Simulation summary

crystal	space group	case	method	remark	result	experiment
ZnPd	-	film with its surfaces parallel to the (101) planes, about 9 Å thick	DFT-LDA	-	density of states within about 0.2 eV of the Fermi energy 0.317 states/eV per atom	-
4H-GaSe	-	nanosheet, 1 layer	PBE+D3(BJ)	-	enthalpy of formation -0.5 eV atom⁻¹	-
B2 RuHf(1 1 0) slab	-	11.5 Å film	PET-OMAD-S (machine-learned potential)	-	E_surf 2.3 J m-2	-
rhombohedral MgGeN2(11-20) slab	R-3m, rhombohedral	7.4 Å film	GGA-PBE	-	valence band maximum below the vacuum level 4.3 eV	-
hexagonal BiTeCl	P6_3mc, hexagonal	neutral chlorine vacancy (V(Cl)), under +1.6% of biaxial strain in the (0001) plane (on the ordered crystal's own axes), 24-atom cell	PBEsol+D3	doubtful	total magnetic moment per cell 0.004 μ_B; highest spin moment of any atom 0.001 μ_B	-
cubic ordered Al0.75In0.25N	P-43m, cubic	neutral nitrogen vacancy (V(N)), 32-atom cell	GGA-PBE	doubtful: the moment doesn't fit the electron count, so bands are partly filled on this k-mesh	calculated largest energy gap near the Fermi level 2.512 eV; calculated gap between the highest occupied and lowest unoccupied levels 0.000 eV	-
Pd2Si	P31m	neutral Pd vacancy (4-fold site), 27-atom cell	DFT-LDA	-	mean radial shift ⟨Δr⟩ of the defect's first neighbours (negative if inward) -0.072 Å; maximum host-atom displacement 0.234 Å	-
tetragonal BiBa4Sb	I4mm, tetragonal	-	DFT-LDA	-	density of states within about 0.4 eV of the Fermi energy 0.654 states/eV per atom	-
SnSb	P4/mmm	(110) surface, 8.7 Å film	PW91	doubtful	density of states within about 0.2 eV of the Fermi energy 0.604 states/eV per atom	-
rhombohedral ordered CdS0.6Se0.4	R3m, rhombohedral	-	DFT-LDA	-	calculated minimum vertical band gap 0.495 eV	-
NaCl-type HfC(0 0 1) slab	-	18.6 Å film	PBE+SOC	-	density of states within about 0.2 eV of the Fermi energy 0.126 states/eV per atom	-
InGaAs2	P3m1	(11-20) surface, 6.3 Å film	MACE-MPA-0 (machine-learned potential)	-	E_surf 0.4 J m-2	-
rhombohedral Co2NbScSb2	R3m, rhombohedral	-	GGA-PBE	-	calculated minimum vertical band gap 1.226 eV	-
L12 FePt3(1 1 1) slab	-	8.9 Å film	r²SCAN	not the ground state	spin polarisation near the Fermi level -8.87 %; highest spin moment of any atom 3.492 μ_B	-
monoclinic ordered In0.4Ga0.2Al0.4P	Cm, monoclinic	-	HSE06@PBE	-	calculated band gap 2.2 eV	-
orthorhombic Ti2La2O7	Cmc2_1, orthorhombic	vanadium incorporated on the titanium sublattice (site 2 of 2), 1 in 8	r2SCAN+D3(BJ)-ATM	-	calculated largest energy gap near the Fermi level 1.834 eV; calculated gap between the highest occupied and lowest unoccupied levels 1.149 eV	undoped Ti2La2O7 (P21): optical gap 4.0 eV
orthorhombic Zn3SO2(1 1 0) slab	Cmc2_1, orthorhombic	15.5 Å film	PW91	-	electron affinity 4.9 eV	-
trigonal NiCo2V3Si3	P3m1, trigonal	palladium incorporated on the nickel sublattice (Pd(Ni)), 1 in 4	MACE-MPA-0 (machine-learned potential)	-	energy of substitution 0.4 eV	-
SnSb2S2Te2	R3m	-	optB88-vdW	without LO-TO splitting	highest phonon wavenumber at q = 0 (without LO–TO splitting) 223 cm^-1	-
monoclinic NbYO4	P2/c, monoclinic	-	GGA-PBEsol	-	reciprocal of the direction-averaged inverse hole effective mass 1.718 m0; arithmetic mean of the Voigt and Reuss shear moduli 69.78 GPa; aggregate Young's modulus Y (VRH) 182.9 GPa; νH 0.310; aggregate compressional wave velocity VP 6.700 km s⁻¹	-
trigonal Cd2PI	P3m1, trigonal	-	GGA-PBE	doubtful: the gap is so narrow that the bands may be crossed or inverted	calculated band gap 0.1 eV	-
cubic GaFe(1 1 0) slab	Pm-3m, cubic	10.2 Å film	PET-OMat-S (machine-learned potential)	-	E_surf 1.0 J m-2	-
trigonal Cu2Pt3Co	P3m1, trigonal	-	optB88-vdW	doubtful: it includes the strain energy of another functional's geometry	enthalpy of formation 0.0 eV atom⁻¹	-
tetragonal NbPO5(1 0 0) slab	P4/nmm, tetragonal	12.9 Å film	GGA-PBEsol	-	electron affinity 5.4 eV	-